{"compound": "L10 PdPt", "method": "r2SCAN+D3(BJ)-ATM", "remark": "doubtful", "DOS near EF (about ±0.4 eV) [states/eV per atom]": 1.461}
{"compound": "orthorhombic Cd4STe3", "space_group": "Pmm2", "method": "Stillinger-Weber (force field)", "cell volume per atom [Å3/atom]": 31}
{"compound": "hexagonal Ca-Mg compound CaMg2", "space_group": "P63/mmc", "method": "PET-MAD-S 1.6 (machine-learned potential)", "enthalpy of formation [eV atom⁻¹]": -0.1, "experiment": "formation enthalpy = -39.3 kJ/mol"}
{"compound": "monoclinic SiGe5N8", "space_group": "Cc", "system": "point defect V_{N} (q = 0) (site 5 of 8), 28-atom supercell, referenced to the pure elements", "method": "PBEsol", "energy of formation [eV]": 3.5}
{"compound": "double perovskite Sr2MgWO6", "space_group": "I4/m", "system": "(100) surface plane, 11.1 Å thick film", "method": "PBEsol", "EA [eV]": 3.6}
{"compound": "orthorhombic In3PAs2", "space_group": "Imm2", "system": "(010) surface plane, 19.0 Å thick film", "method": "PBEsol", "valence band maximum below the vacuum level [eV]": 4.9}
{"compound": "trigonal Pt4Te7S", "space_group": "P3", "system": "point defect Br_{Te} (site 2 of 3), 1 of 21 replaced", "method": "r2SCAN+D3(BJ)", "DOS near EF (about ±0.4 eV) [states/eV per atom]": 0.368}
{"compound": "hexagonal W-Pb compound WPb2", "space_group": "P6222", "system": "(0001) surface plane, 5.0 Å thick film", "method": "PBEsol", "surface energy γ [J m-2]": 0.6}
{"compound": "trigonal HfSnSSe3", "space_group": "P3m1", "system": "point defect S_{Hf} (q = 0), 24-atom supercell, referenced to the pure elements", "method": "PET-OMat-S+D3(BJ) (machine-learned potential)", "energy of formation [eV]": 5.3}
{"compound": "monoclinic Sr2CN2Cl2", "space_group": "C2/m", "system": "(010) surface plane, 8.5 Å thick film", "method": "PBEsol", "EA [eV]": 1.6}
{"compound": "orthorhombic Ti-Pd compound Ti2Pd3", "space_group": "Cmcm", "system": "(001) surface plane, 9.1 Å thick film", "method": "PBE", "DOS near EF (about ±0.2 eV) [states/eV per atom]": 0.914}
{"compound": "tetragonal HfSiO4", "space_group": "I41/amd", "system": "(110) surface plane, 4.7 Å thick film", "method": "HSE06@PBE", "theoretical minimum vertical band gap [eV]": 5.659}
{"compound": "zinc-blende AlAs", "space_group": "F-43m", "system": "point defect Te_{As}, 1 of 16 replaced", "method": "PBE+D3", "remark": "doubtful", "total magnetic moment per cell [Bohr magnetons]": 0.009, "maximum local spin moment [Bohr magnetons]": 0.001}
{"compound": "orthorhombic Au2SO4", "space_group": "Fddd", "system": "two-dimensional structure, 1 ML", "method": "r2SCAN+D3(BJ)", "mean nearest-neighbour (NN) spacing [Å]": 1.645, "out-of-plane distance between the outermost atoms [Å]": 1.795, "cell parameter a [Å]": 4.951, "cell length b [Å]": 11.30}
{"compound": "orthorhombic HfSnO4 (hafnium tin oxide)", "space_group": "Pmn21", "method": "HSE06@PBE", "theoretical largest energy gap near the Fermi level [eV]": 3.775, "theoretical gap between the highest occupied and lowest unoccupied levels [eV]": 3.775}
{"compound": "SnO2", "space_group": "P3221", "system": "(0001) surface, 6.3 Å film", "method": "PBEsol", "surface energy γ [J m-2]": 0.9}
{"compound": "hexagonal Sr3CrN3 (strontium chromium nitride)", "space_group": "P63/m", "system": "(0001) surface plane, 13.0 Å thick film", "method": "PBEsol", "remark": "doubtful: a reported test of magnetic order or of stability may not show what is said of it", "surface energy γ [J m-2]": 0.7}
{"compound": "ZrTiO4", "space_group": "P21", "system": "(001) surface, 15.4 Å film", "method": "vdW-DF-C09", "EA [eV]": 1.5}
{"compound": "monoclinic Ni-Al compound NiAl3", "space_group": "P21/m", "system": "(010) surface plane, 8.6 Å thick film", "method": "PBE", "WF [eV]": 4.0}
{"compound": "monoclinic Sc3InAl2N6 (scandium indium aluminum nitride)", "space_group": "Cm", "method": "MACE-MPA-0 (machine-learned potential)", "cell volume per atom [Å3/atom]": 11}
{"compound": "wurtzite HgSe", "space_group": "P63mc", "system": "(11-20) surface, 8.7 Å film", "method": "PBEsol", "surface energy γ [J m-2]": 0.2}
{"compound": "δ-GaSe", "space_group": "P63mc", "system": "two-dimensional structure, 1 ML", "method": "vdW-DF2", "valence band maximum below the vacuum level [eV]": 6.0, "experiment": "GaSe (phase not stated): ionisation energy = 5.4 eV"}
{"compound": "rhombohedral InGaAl2O6 (indium gallium aluminum oxide)", "space_group": "R3", "system": "point defect V_{Ga} (q = 0), 40-atom supercell, referenced to the pure elements", "method": "PBEsol+D3(BJ)", "remark": "doubtful: it includes the strain energy of another functional's geometry", "energy of formation [eV]": 9.5}
{"compound": "lautite (CuAsS)", "space_group": "Pnma", "system": "(100) surface, 22.5 Å film", "method": "BLYP", "EA [eV]": 4.0}
{"compound": "tetragonal ZrOS", "space_group": "P4/nmm", "system": "(100) surface plane, 9.0 Å thick film", "method": "PBEsol", "theoretical minimum vertical band gap [eV]": 1.540}
{"compound": "SnSi4C3Ge2", "space_group": "Cm", "method": "r2SCAN", "remark": "doubtful: it includes the strain energy of another functional's geometry", "enthalpy of formation [eV atom⁻¹]": 0.2}
{"compound": "rhombohedral C3Si", "space_group": "R3m", "system": "(11-20) surface plane, 4.3 Å thick film", "method": "Tersoff (force field)", "surface energy γ [J m-2]": 1.3}
{"compound": "tetragonal Ba-Sr-Ca compound BaSrCa8", "space_group": "P4/m", "system": "(110) surface plane, 12.4 Å thick film", "method": "PBEsol", "mean nearest-neighbour (NN) spacing [Å]": 3.825, "slab thickness d between the centres of the outermost atoms [Å]": 11.03, "shortest interatomic contact [Å]": 3.790}
{"compound": "trigonal MoSeS", "space_group": "P-3m1", "system": "two-dimensional structure, 4L", "method": "PBE+D3(BJ)", "mean nearest-neighbour (NN) spacing [Å]": 2.446, "out-of-plane distance between the outermost atoms [Å]": 22.02, "average interlayer spacing [Å]": 6.277}
{"compound": "tetragonal Ru-Ni-Al compound RuNiAl3", "space_group": "I4mm", "system": "point defect Ru_{Ni} (q = 0), 25-atom supercell, referenced to the pure elements", "method": "PBE", "energy of formation [eV]": -0.2}
{"compound": "tetragonal Ga4AlN5 (gallium aluminum nitride)", "space_group": "I-4", "system": "(100) surface plane, 3.5 Å thick film", "method": "HSE06@PBE", "EA [eV]": 4.1}
{"compound": "Hg5In2Te8", "space_group": "I-4m2", "system": "Tl substituting for Hg (site 1 of 2), 1 in 10", "method": "PBEsol", "cell parameter a [Å]": 9.212, "c [Å]": 12.40, "doped-site bond distance d_avg, averaged over the 4 nearest neighbours [Å]": 2.956, "ΔV_atom/V_atom [%]": 1.453}